Simulation summary

Calculations on FePtBr$_{6}$ (C2/c) with r2SCAN+U+rVV10 yield an electron mass (at 7° from [10−1]) of 2.6 m_e, an electron mass (at 27° from [101]) of 3.1 m_e and an electron mass (along b) of 4.0 m_e.